Simulation summary

Q: What does r²SCAN give for CsBi(SO4)2 [R-3, rhombohedral]?
A: The number of 5p electrons per cesium atom in filled states is 6.0, the band center ε_5p − E_VBM of occupied Cs states is -5.46 eV, the number of 6s electrons per bismuth atom in filled states is 1.9, the band center ε_6s − E_VBM of occupied Bi states is -8.04 eV, the number of 6p electrons per bismuth atom in filled states is 1.1 and the band center ε_6p − E_VBM of occupied Bi states is -5.34 eV.

Q: What does r²SCAN give for RhZnGa4 [I4/mcm, tetragonal]?
A: The number of 4d electrons per rhodium atom in filled states is 8.4, the occupied Rh 4d band center relative to the Fermi level is -2.90 eV, the number of 3d electrons per zinc atom in filled states is 9.9, the occupied Zn 3d band center relative to the Fermi level is -7.58 eV, the number of 4s electrons per gallium atom in filled states is 1.2 and the occupied Ga 4s band center relative to the Fermi level is -6.04 eV.

Task: estimate the r2SCAN+rVV10 result for C6H10N4O6 [C2/c, monoclinic].
Answer: number of 2p electrons per carbon atom in filled states 2.8, band center ε_2p − E_VBM of occupied C states -4.21 eV, number of 1s electrons per hydrogen atom in filled states 0.5, band center ε_1s − E_VBM of occupied H states -6.37 eV, number of 2p electrons per oxygen atom in filled states 4.5 and band center ε_2p − E_VBM of occupied O states -2.98 eV

Task: estimate the r²SCAN result for Sc2FeRuRh4B2 [P4/mbm, tetragonal].
Answer: number of 3d electrons per scandium atom in filled states 1.7, occupied Sc 3d band center relative to the Fermi level -2.74 eV, number of 3d electrons per iron atom in filled states 6.4, occupied Fe 3d band center relative to the Fermi level -3.89 eV, number of 4d electrons per ruthenium atom in filled states 7.3 and occupied Ru 4d band center relative to the Fermi level -3.07 eV

Task: estimate the r²SCAN result for ordered Cs0.5Rb1.5HgSn [Pm, monoclinic].
Answer: number of 5p electrons per cesium atom in filled states 6.0, band center ε_5p − E_VBM of occupied Cs states -10.16 eV, number of 4p electrons per rubidium atom in filled states 6.0, band center ε_4p − E_VBM of occupied Rb states -12.79 eV, number of 5d electrons per mercury atom in filled states 9.9 and band center ε_5d − E_VBM of occupied Hg states -7.33 eV

Task: estimate the r²SCAN result for RbSnH3 [Pnma].
Answer: number of 1s electrons per hydrogen atom in filled states 1.2 and band center ε_1s − E_VBM of occupied H states -3.30 eV

Q: What does r²SCAN give for CsRb2Au3 [P4/mmm]?
A: The number of 5p electrons per cesium atom in filled states is 6.0, the band center ε_5p − E_VBM of occupied Cs states is -9.06 eV, the number of 4p electrons per rubidium atom in filled states is 6.0, the band center ε_4p − E_VBM of occupied Rb states is -11.48 eV, the number of 5d electrons per gold atom in filled states is 9.9 and the band center ε_5d − E_VBM of occupied Au states is -2.63 eV.

Task: estimate the r²SCAN result for Mg2Pt9Ga [P4/mmm, tetragonal].
Answer: number of 5d electrons per platinum atom in filled states 9.0, occupied Pt 5d band center relative to the Fermi level -3.37 eV, number of 4s electrons per gallium atom in filled states 1.3, occupied Ga 4s band center relative to the Fermi level -6.70 eV, number of 4p electrons per gallium atom in filled states 2.2 and occupied Ga 4p band center relative to the Fermi level -4.97 eV

Task: estimate the r²SCAN result for TiNiRuGa [F-43m, cubic].
Answer: number of 3d electrons per titanium atom in filled states 2.8, occupied Ti 3d band center relative to the Fermi level -2.69 eV, number of 3d electrons per nickel atom in filled states 8.8, occupied Ni 3d band center relative to the Fermi level -2.73 eV, number of 4d electrons per ruthenium atom in filled states 7.5 and occupied Ru 4d band center relative to the Fermi level -2.83 eV

Task: estimate the r2SCAN+rVV10 result for Fr2PdPo2 [Immm].
Answer: number of 4d electrons per palladium atom in filled states 9.3, band center ε_4d − E_VBM of occupied Pd states -2.22 eV, number of 6p electrons per polonium atom in filled states 4.7 and band center ε_6p − E_VBM of occupied Po states -1.84 eV

Q: What does r2SCAN+rVV10 give for C17H16ClN2O2P [P-1, triclinic]?
A: The number of 2p electrons per carbon atom in filled states is 2.8, the band center ε_2p − E_VBM of occupied C states is -4.81 eV, the number of 1s electrons per hydrogen atom in filled states is 0.6, the band center ε_1s − E_VBM of occupied H states is -6.18 eV, the number of 3p electrons per phosphorus atom in filled states is 1.6 and the band center ε_3p − E_VBM of occupied P states is -5.40 eV.

Task: estimate the r2SCAN+rVV10 result for Sr8ZnBi5 [I-4, tetragonal].
Answer: number of 3d electrons per zinc atom in filled states 10, occupied Zn 3d band center relative to the Fermi level -7.74 eV, number of 6s electrons per bismuth atom in filled states 1.8, occupied Bi 6s band center relative to the Fermi level -10.27 eV, number of 6p electrons per bismuth atom in filled states 4.9 and occupied Bi 6p band center relative to the Fermi level -1.68 eV

Task: estimate the r2SCAN+rVV10 result for ordered AuGa0.5Al0.5Se2 [I-4, tetragonal].
Answer: number of 4p electrons per selenium atom in filled states 4.6 and band center ε_4p − E_VBM of occupied Se states -3.79 eV

Q: What does r²SCAN give for Ni9AlAs2 [P4/mmm]?
A: The number of 3d electrons per nickel atom in filled states is 8.9, the occupied Ni 3d band center relative to the Fermi level is -2.12 eV, the number of 3p electrons per aluminum atom in filled states is 2.4, the occupied Al 3p band center relative to the Fermi level is -4.43 eV, the number of 4s electrons per arsenic atom in filled states is 1.7 and the occupied As 4s band center relative to the Fermi level is -12.83 eV.

Q: What does r²SCAN give for ScIrBi [F-43m]?
A: The number of 6p electrons per bismuth atom in filled states is 3.5 and the occupied Bi 6p band center relative to the Fermi level is -3.28 eV.

Task: estimate the r²SCAN result for AgCrHfS4 [Imma, orthorhombic].
Answer: number of 4d electrons per silver atom in filled states 9.8, band center ε_4d − E_VBM of occupied Ag states -3.33 eV, number of 3d electrons per chromium atom in filled states 4.7, band center ε_3d − E_VBM of occupied Cr states -2.30 eV, number of 5d electrons per hafnium atom in filled states 2.5 and number of 3p electrons per sulfur atom in filled states 4.7

Task: estimate the r2SCAN+U result for LaCeO2Cl2 [P4mm, tetragonal].
Answer: number of 4f electrons per cerium atom in filled states 1.2, band center ε_4f − E_VBM of occupied Ce states -0.40 eV, number of 2p electrons per oxygen atom in filled states 4.7, band center ε_2p − E_VBM of occupied O states -3.79 eV, number of 3p electrons per chlorine atom in filled states 5.4 and band center ε_3p − E_VBM of occupied Cl states -4.49 eV

Q: What does r²SCAN give for Sc4OsCu2Ga [R-3m]?
A: The number of 4s electrons per gallium atom in filled states is 1.3, the occupied Ga 4s band center relative to the Fermi level is -6.51 eV, the number of 4p electrons per gallium atom in filled states is 2.9 and the occupied Ga 4p band center relative to the Fermi level is -2.16 eV.

Q: What does r²SCAN give for VMo4Cr [P4/mmm]?
A: The number of 3d electrons per vanadium atom in filled states is 3.8, the occupied V 3d band center relative to the Fermi level is -1.90 eV, the number of 4d electrons per molybdenum atom in filled states is 5.2, the occupied Mo 4d band center relative to the Fermi level is -2.71 eV, the number of 3d electrons per chromium atom in filled states is 5.1 and the occupied Cr 3d band center relative to the Fermi level is -2.18 eV.

Task: estimate the r²SCAN result for MgCu2Ga [Fm-3m, cubic].
Answer: number of 3d electrons per copper atom in filled states 9.8, occupied Cu 3d band center relative to the Fermi level -3.64 eV, number of 4s electrons per gallium atom in filled states 1.4, occupied Ga 4s band center relative to the Fermi level -7.16 eV, number of 4p electrons per gallium atom in filled states 3.3 and occupied Ga 4p band center relative to the Fermi level -3.52 eV

Q: What does r2SCAN+rVV10 give for Rb4U3PuTe8 [R-3m, rhombohedral]?
A: The number of 5f electrons per plutonium atom in filled states is 5.5, the occupied Pu 5f band center relative to the Fermi level is -1.18 eV, the number of 5s electrons per tellurium atom in filled states is 1.7, the occupied Te 5s band center relative to the Fermi level is -11.15 eV, the number of 5p electrons per tellurium atom in filled states is 4.7 and the occupied Te 5p band center relative to the Fermi level is -2.81 eV.

Task: estimate the r²SCAN result for Ag2Mn2InS6 [C2/m, monoclinic].
Answer: number of 5p electrons per indium atom in filled states 1.6, number of 3p electrons per sulfur atom in filled states 4.8 and occupied S 3p band center relative to the Fermi level -3.36 eV

Q: What does r²SCAN give for Sc4Ta2In3N3 [C2/c, monoclinic]?
A: The number of 5p electrons per indium atom in filled states is 2.3, the occupied In 5p band center relative to the Fermi level is -2.86 eV, the number of 2p electrons per nitrogen atom in filled states is 4.1 and the occupied N 2p band center relative to the Fermi level is -5.38 eV.

Task: estimate the r²SCAN result for Ba5Ru2O9(O2) [C2/c, monoclinic].
Answer: number of 5p electrons per barium atom in filled states 5.9, band center ε_5p − E_VBM of occupied Ba states -11.41 eV, number of 4d electrons per ruthenium atom in filled states 5.6, band center ε_4d − E_VBM of occupied Ru states -4.12 eV, number of 2p electrons per oxygen atom in filled states 5.0 and band center ε_2p − E_VBM of occupied O states -2.74 eV